DFT results

## ScCuSrS₃ in Cmcm
r²SCAN shifted to the HSE06 gap results
refractive index n (λ → ∞): 2.54
optical permittivity ε_opt: 6.44
index of refraction at 589 nm: 2.76
birefringence in the long-wavelength limit: 0.139
Δn(589 nm): 0.192
photon energy hν at the 1 per micron onset of direct absorption: 2.54 eV

## SrRaTe₂ in R3̄m
r²SCAN+rVV10 shifted to the HSE06 gap results
refractive index n (λ → ∞): 2.31
optical permittivity ε_opt: 5.34
index of refraction at 589 nm: 2.49
birefringence in the long-wavelength limit: 0.012
Δn(589 nm): 0.023
photon energy hν at the 1 per micron onset of direct absorption: 2.95 eV

## lithium strontium hexafluoroaluminate in P2₁/c
r²SCAN shifted to the HSE06 gap results
refractive index n (λ → ∞): 1.41
optical permittivity ε_opt: 1.99
index of refraction at 589 nm: 1.42
birefringence in the long-wavelength limit: 0.008
Δn(589 nm): 0.008
V_d: 130
experiment: LiSrAlF6 (P-31c): refractive index 1.41 (single crystal, Cr-doped)

## VCoMg₁₄O₁₆ in P4/mmm
r²SCAN+U shifted to the HSE06 gap results
refractive index n (λ → ∞): 1.74
optical permittivity ε_opt: 3.02
index of refraction at 589 nm: 1.76
birefringence in the long-wavelength limit: 0.014
Δn(589 nm): 0.011
photon energy hν at the 1 per micron onset of direct absorption: 2.52 eV